Within SG4, Ag2CdGeSeTe3 in Cm (uniaxial strain ∥ [100]: +2%) (remark: without LO-TO splitting) is found to have a maximum zone-center phonon frequency (no LO-TO splitting) of 237 1/cm.